SrZrO3 [Pm-3m], on the lattice of SrRuO3 by HSE06 -> theoretical smallest direct gap 5.333 eV
BaTiO3 [Pm-3m], lattice fixed to that of SrTiO3 by GW (G0W0@PBE) -> theoretical smallest direct gap 3.296 eV [experiment: unstrained BaTiO3 (Pm-3m): band gap 3.41 eV (thermal gap from high-temperature equilibrium conductivity (above 600 C), conductivity minimum vs PO2)]
GaBNP [P-6m2] by HSE06@PBE (remark: doubtful: the step to a band edge, which was taken from another method's bands, may not hold here) -> theoretical smallest direct gap 1.890 eV
InScAl2N4 [P3m1], on the lattice of InGaAl2N4 by HSE06 -> theoretical smallest direct gap 2.845 eV
Zn4S3O [Cm] by HSE06@PBE -> theoretical smallest direct gap 1.874 eV
Sc2InHf2N5 [R-3m] by LAK -> theoretical smallest direct gap 1.034 eV
Mo2SeTe3 [P-6m2], -3% (0001) biaxial strain, out-of-plane dimension fixed by HSE06@PBE -> theoretical smallest direct gap 1.043 eV
macedonite (PbTiO3) by HSE03 -> theoretical smallest direct gap 3.305 eV